binary-encounter-Bethe (BEB) theory on G0W0 levels//ωB97X-D3(BJ) gives gaseous InMe(NH2)2 (name: diamido(methyl)indium) (remark: not checked against measurements) a Maxwell-averaged electron ionisation rate coefficient ⟨σv⟩ at Te = 2 eV of 5e-16 m³/s, a Maxwell-averaged electron ionisation rate coefficient ⟨σv⟩ at Te = 3 eV of 3.5e-15 m³/s, a Maxwell-averaged electron ionisation rate coefficient ⟨σv⟩ at Te = 5 eV of 2e-14 m³/s and a Maxwell-averaged electron ionisation rate coefficient ⟨σv⟩ at Te = 10 eV of 9.8e-14 m³/s. binary-encounter-Bethe (BEB) theory on G0W0 levels//ωB97X-D3(BJ) gives gaseous SbMe2(SMe) (name: (methanethiolato)dimethylantimony) (remark: not checked against measurements) a Maxwell-averaged electron ionisation rate coefficient ⟨σv⟩ at Te = 2 eV of 9.6e-16 m³/s, a Maxwell-averaged electron ionisation rate coefficient ⟨σv⟩ at Te = 3 eV of 6.3e-15 m³/s, a Maxwell-averaged electron ionisation rate coefficient ⟨σv⟩ at Te = 5 eV of 3.5e-14 m³/s and a Maxwell-averaged electron ionisation rate coefficient ⟨σv⟩ at Te = 10 eV of 1.6e-13 m³/s.